Calculated properties

Task: estimate the PBEsol on r2SCAN geometries result for Ca in solid solution in TiSi2 (Fddd) (chemical-potential range limited by precipitation of the pure elements or by vacancies forming spontaneously, without other compounds as competing phases) (remark: the same calculation in r2SCAN missed its lab check).
Answer: equilibrium activation energy of diffusion by Si vacancies, from its most stable site (Ti-rich) 2.29 eV and equilibrium activation energy of diffusion by Si vacancies, from its most stable site (Si-rich) 4.95 eV

Task: estimate the optB86b-vdW on r2SCAN geometries result for In in solid solution in IrSi (Pnma) (chemical-potential range limited by precipitation of the pure elements or by vacancies forming spontaneously, without other compounds as competing phases) (remark: the same calculation in r2SCAN missed its lab check; this route is in doubt).
Answer: equilibrium activation energy of diffusion by Si vacancies, from its most stable site (Ir-rich) 3.22 eV and equilibrium activation energy of diffusion by Si vacancies, from its most stable site (Si-rich) 5.99 eV

Task: estimate the DFT (r2SCAN) result for In in solid solution in TiSi (Pnma) (chemical-potential range limited by precipitation of the pure elements or by vacancies forming spontaneously, without other compounds as competing phases) (remark: this method missed its lab check).
Answer: equilibrium activation energy of diffusion by Si vacancies, from its most stable site (Ti-rich) 4.27 eV and equilibrium activation energy of diffusion by Si vacancies, from its most stable site (Si-rich) 5.88 eV

Q: What does DFT (r2SCAN) give for dissolved In in TaSi2 (P6222) (rich limits set by the pure elements or spontaneous vacancies, ignoring other compounds) (remark: this method missed its lab check)?
A: The equilibrium activation energy of diffusion by Si vacancies, from its most stable site (Ta-rich) is 2.06 eV and the equilibrium activation energy of diffusion by Si vacancies, from its most stable site (Si-rich) is 2.75 eV.